Computed values

formula & space group & system & method & Seebeck coefficient at 900 K and a carrier concentration of 1e+18 cm⁻³ [μV/K] & Seebeck coefficient at 900 K and a carrier concentration of 1e+19 cm⁻³ [μV/K] & Seebeck coefficient at 900 K and a carrier concentration of 1e+20 cm⁻³ [μV/K] & Seebeck coefficient at 900 K and a carrier concentration of 1e+21 cm⁻³ [μV/K] \\
\hline
orthorhombic lanthanum dititanate & Cmc2_1 & holes & r²SCAN+SOC & 831 & 632 & 434 & 239 \\